First-principles data

At the DFT (PBEsol) level, randomly distributed substitutional Pd on Al sites in Al in Fm-3m, no. 225 (defect-to-lattice-site ratio 12.0:100) shows a typical Pd–Pd nearest-neighbor distance of 3.03 Å, a typical separation of Pd from its nearest Al neighbour of 2.69 Å and a typical Al–Al nearest-neighbor distance of 2.76 Å.